With r2SCAN, we obtain for a (001) slab of yttrium zirconium oxide Y2Zr8O19 in P-4m2 (top layer O, then Zr, O and O, from the bulk band edges) an electron affinity (EA) of 4.91 eV.

With HSE06, we obtain for a (100) slab of sodium cadmium vanadium oxide NaCdVO4 in Cmcm (top layer O, then NaCdVO2, from the bulk band edges) an electron affinity (EA) of 2.86 eV.